MS-B86bl run on Y2ZrRh3 (space group P-3m1), (10-10) slab, 4.1 Å film finished: density of states within about 0.2 eV of the Fermi level = 1.000 states/eV per atom
r²SCAN run on Ag6Al (space group R-3), (0001) slab, 11.6 Å film finished: density of states within about 0.2 eV of the Fermi level = 0.333 states/eV per atom
PBEsol run on FeNiGe (space group P63/mmc), (11-20) surface, 8.0 Å film (remark: not the ground state) finished: density of states within about 0.2 eV of the Fermi level = 0.974 states/eV per atom, spin polarisation near the Fermi level = -55.39 %, largest spin moment on one atom = 2.423 μB
HSE06 run on Mg3Pd (space group P6_3/mmc), (11-20) slab, 4.6 Å film (remark: doubtful) finished: density of states within about 0.2 eV of the Fermi level = 0.315 states/eV per atom
HSE06 run on Y5Te (space group P4/mmm) finished: density of states within about 0.2 eV of the Fermi level = 1.291 states/eV per atom
HSE06 run on GdMn2Si2 (space group I4/mmm), (100) surface, 7.7 Å film finished: density of states within about 0.2 eV of the Fermi level = 0.327 states/eV per atom, spin polarisation near the Fermi level = 31.08 %, largest spin moment on one atom = 7.312 μB
LDA run on ZrPdIn2 (space group Cmcm), (001) slab, 13.9 Å film finished: density of states within about 0.2 eV of the Fermi level = 0.631 states/eV per atom
PBEsol run on Ag3O4 (space group P21/c), (010) surface, 4.6 Å film finished: density of states within about 0.2 eV of the Fermi level = 0.862 states/eV per atom